Calculated properties

B7 Cr3 I1 O13 (F-43c, No. 219) (at 600 K) was studied in r2SCAN+U, where its cutoff frequency for 50% of the phonon heat transport equals 75 cm-1 and its cutoff frequency for 90% of the phonon heat transport equals 652 cm-1. Within r²SCAN, vanadium carbide (V8C7) (P4332, No. 212) (at 300 K) is found to have a cutoff frequency for 50% of the phonon heat transport of 122 cm-1 and a cutoff frequency for 90% of the phonon heat transport of 192 cm-1. Within r2SCAN+U, CsCoF3 (C2/m) (at 300 K) is found to have a cutoff frequency for 50% of the phonon heat transport of 38 cm-1 and a cutoff frequency for 90% of the phonon heat transport of 169 cm-1. Within r2SCAN+rVV10, CdInSbS (R3m) (at 300 K) is found to have a cutoff frequency for 50% of the phonon heat transport of 29 cm-1 and a cutoff frequency for 90% of the phonon heat transport of 58 cm-1. Within r²SCAN, Ca1 Ge1 O8 P2 (C2/c, No. 15) (at 600 K) is found to have a cutoff frequency for 50% of the phonon heat transport of 84 cm-1 and a cutoff frequency for 90% of the phonon heat transport of 391 cm-1. Sr2ZnBiSb (Cmc21) (at 600 K) was studied in r2SCAN+rVV10, where its cutoff frequency for 50% of the phonon heat transport equals 29 cm-1 and its cutoff frequency for 90% of the phonon heat transport equals 94 cm-1. calcium ruthenium oxide (CaRuO4) (P-1, No. 2) (at 600 K) was studied in r²SCAN, where its cutoff frequency for 50% of the phonon heat transport equals 70 cm-1 and its cutoff frequency for 90% of the phonon heat transport equals 273 cm-1. B1 Ba1 Cu1 La1 O5 (P4bm, No. 100) (at 300 K) was studied in r²SCAN, where its cutoff frequency for 50% of the phonon heat transport equals 53 cm-1 and its cutoff frequency for 90% of the phonon heat transport equals 305 cm-1. Within r2SCAN+rVV10, Cs2BeCrS4 (Fddd) (at 300 K) is found to have a cutoff frequency for 50% of the phonon heat transport of 39 cm-1 and a cutoff frequency for 90% of the phonon heat transport of 222 cm-1. Within r²SCAN, N1 O2 Sr1 Ta1 (Cc, No. 9) (at 600 K) is found to have a cutoff frequency for 50% of the phonon heat transport of 126 cm-1 and a cutoff frequency for 90% of the phonon heat transport of 591 cm-1. strontium palladium oxide (Sr4PdO6) (R-3c, No. 167) (at 600 K) was studied in r²SCAN, where its cutoff frequency for 50% of the phonon heat transport equals 66 cm-1 and its cutoff frequency for 90% of the phonon heat transport equals 205 cm-1. Within r2SCAN+rVV10, TlAgThSe3 (Cmcm) (at 300 K) is found to have a cutoff frequency for 50% of the phonon heat transport of 49 cm-1 and a cutoff frequency for 90% of the phonon heat transport of 139 cm-1. Bi4 S1 Te5 (Cm, No. 8) (at 300 K) was studied in r2SCAN+rVV10, where its cutoff frequency for 50% of the phonon heat transport equals 20 cm-1 and its cutoff frequency for 90% of the phonon heat transport equals 66 cm-1. goethite (FeO(OH)) (Pnma) (at 300 K) was studied in r2SCAN+U, where its cutoff frequency for 50% of the phonon heat transport equals 81 cm-1 and its cutoff frequency for 90% of the phonon heat transport equals 226 cm-1. strontium iron ruthenium oxide (SrFeRuO6) (P312, No. 149) (at 300 K) was studied in r2SCAN+U, where its cutoff frequency for 50% of the phonon heat transport equals 74 cm-1 and its cutoff frequency for 90% of the phonon heat transport equals 208 cm-1. Ca2 F1 N1 (Fd-3m, No. 227) (at 300 K) was studied in r²SCAN, where its cutoff frequency for 50% of the phonon heat transport equals 59 cm-1 and its cutoff frequency for 90% of the phonon heat transport equals 280 cm-1. Within r²SCAN, lanthanum zinc titanium oxide (La2ZnTi2O8) (P-4m2, No. 115) (at 600 K) is found to have a cutoff frequency for 50% of the phonon heat transport of 65 cm-1 and a cutoff frequency for 90% of the phonon heat transport of 347 cm-1. Within r²SCAN, Cl2 F1 Tb1 (C2/c, No. 15) (at 600 K) is found to have a cutoff frequency for 50% of the phonon heat transport of 55 cm-1 and a cutoff frequency for 90% of the phonon heat transport of 186 cm-1. Within r²SCAN, ZnSiAs2 (R3m) (at 600 K) is found to have a cutoff frequency for 50% of the phonon heat transport of 51 cm-1 and a cutoff frequency for 90% of the phonon heat transport of 129 cm-1. Mg14NiMnO16 (P4/mmm) (at 300 K) was studied in r2SCAN+U, where its cutoff frequency for 50% of the phonon heat transport equals 93 cm-1 and its cutoff frequency for 90% of the phonon heat transport equals 313 cm-1. tantalum telluride (Ta2Te3) (C2/m, No. 12) (at 600 K) was studied in r2SCAN+rVV10, where its cutoff frequency for 50% of the phonon heat transport equals 33 cm-1 and its cutoff frequency for 90% of the phonon heat transport equals 83 cm-1. CsCl-type RhIn (at 600 K) was studied in r²SCAN, where its cutoff frequency for 50% of the phonon heat transport equals 95 cm-1 and its cutoff frequency for 90% of the phonon heat transport equals 155 cm-1. Within r²SCAN, sodium mercury oxide (Na2HgO2) (I4/mmm, No. 139) (at 300 K) is found to have a cutoff frequency for 50% of the phonon heat transport of 56 cm-1 and a cutoff frequency for 90% of the phonon heat transport of 185 cm-1. Within r²SCAN, zinc beryllium selenide (ZnBeSe2) (I-42d, No. 122) (at 300 K) is found to have a cutoff frequency for 50% of the phonon heat transport of 50 cm-1 and a cutoff frequency for 90% of the phonon heat transport of 142 cm-1.